{"compound": "N-bound MoCl4 fragment from the reaction of MoCl5 with surface N-H (byproduct HCl) on amorphous Si3N4 having 4.3 NH2 and 4.3 NH per nm²", "system": "reaction MoCl4* + H2 → MoHCl3* + HCl, 1.16 nm² supercell, gas pressure 10 Pa", "method": "transition-state theory on HSE06-D3(BJ)//r²SCAN+rVV10", "remark": "not checked against measurements; its edge-sharing tetrahedra may be unusually reactive; one patch of a glass that a learned potential made; the adsorbed by-product has given its proton to another atom; the precursor's own reaction is doubtful; the slab has a lower form", "log₁₀ of the net reaction rate per surface site (s⁻¹) at 150 °C, side reactions ignored": -9.6, "log₁₀ of the net reaction rate per surface site (s⁻¹) at 250 °C, side reactions ignored": -7.3, "log₁₀ of the net reaction rate per surface site (s⁻¹) at 350 °C, side reactions ignored": -5.8, "log₁₀ of the net reaction rate per surface site (s⁻¹) at 450 °C, side reactions ignored": -4.7}